HSE06 gives a-Al$_{2}$O$_{3}$/a-In$_{3}$GaZn$_{2}$O$_{8}$ interface with a nearby oxygen vacancy (site in the amorphous In$_{3}$GaZn$_{2}$O$_{8}$ film, 3.9 Å off interface 1, bonds to 1 gallium, 2 indium and 1 zinc) (remark: one site in one model; a metastable level; the glass itself may hold the carrier; not converged with the cell's size; a charge may be bound only by the small cell; this method missed its lab check; includes rebonding) an energy of the vertical +1 → 0 charge transition level measured from the valence band edge of amorphous In$_{3}$GaZn$_{2}$O$_{8}$ of 2.81 eV, an E$_{rel}$ (q: +1 → 0, after the vertical transition) of 0.67 eV, an energy of the vertical 0 → +1 charge transition level measured from the valence band edge of amorphous In$_{3}$GaZn$_{2}$O$_{8}$ of 1.14 eV, an E$_{rel}$ (q: 0 → +1, after the vertical transition) of 1.00 eV and an offset ΔQ of the potential energy minima in the configuration coordinate diagram, +1/0 of 5.9 amu^½ Å.

HSE06 predicts that interstitial O near the interface of amorphous HfO2 on amorphous In3GaZn2O8 (0.9 Å into the amorphous HfO2 from interface 1, bonded to 2 Hf + 1 O at charge +1, bonded to 1 Hf + 1 In + 1 Zn at charge -2) (remark: one site in one model; this method missed its lab check; includes rebonding) has an energy of the vertical +1 → 0 charge transition level measured from the valence band edge of amorphous In$_{3}$GaZn$_{2}$O$_{8}$ of 2.72 eV, an E$_{rel}$ (q: +1 → 0, after the vertical transition) of 1.61 eV, an energy of the vertical 0 → +1 charge transition level measured from the valence band edge of amorphous In$_{3}$GaZn$_{2}$O$_{8}$ of -0.34 eV, an E$_{rel}$ (q: 0 → +1, after the vertical transition) of 1.45 eV and an offset ΔQ of the potential energy minima in the configuration coordinate diagram, +1/0 of 7.1 amu^½ Å.